First-principles data

formula	space group	method	computed E_gap [eV]	experiment
Cs₂Cr₃Hf₄Si₃O₂₄	C2, #5	HSE06	2.74	-
Ag2NiGa2Te5	C2	r²SCANh	0.89	-
BONH₂	P2₁2₁2₁, #19	HSE06	7.95	-
RbNbS₂	P6₃/mmc, #194	HSE06	1.01	-
InGaO₃	R3c, #161	r2SCAN	2.44	InGaO3 (β-Ga2O3 type, C2/m): band gap 3.3 eV (approximate)
lithium borocarbide (LiBC)	P6₃/mmc, #194	HSE06	1.62	-
beta-dialuminium titanium pentaoxide	-	HSE06	4.75	-
Ga₂Al₅P₅S₃	Cmc2₁, #36	r²SCANh	2.97	-
Na₃TlF₆	Pna2₁, #33	r2SCAN	3.91	-
Ba3V2S8	I-43d	HSE06	2.55	-
diiron trioxide (Fe₂O₃)	C2/m, #12	r²SCAN+U	2.47	Fe2O3 (R-3c): band gap 2.1 eV (300 K)
HgBe₄TeSe₃	R3m, #160	HSE06	0.57	-
MgSb₂Se₂S₂	P6₃mc, #186	HSE06	0.89	-
CsZn₂SiAs₃	P4₂/mmc, #131	HSE06	0.00	-
CsGe2I5	C2/m	HSE06	1.55	-
Rb₄ThSe₈	I4̄, #82	HSE06	2.37	-
Ba₂Hf₂Ge₃O₁₂	P2₁, #4	HSE06	5.87	-
AuAlSnTe₄	Imma, #74	HSE06+D3	0.00	-
RaCu2SnTe4	P3121	HSE06	0.96	-
Co₅Ge₃	P6̄2m, #189	r2SCAN	0.00	-
HfTi₃O₈	P1̄, #2	HSE06	4.06	-
β-NaFeO2-type lithium indium disulfide	-	HSE06	3.32	band gap 3.57 eV (298 K)
ClO₃F	R3m, #160	r²SCAN+rVV10	5.31	-
Ag₂TiS₃	P31m, #157	HSE06	1.37	-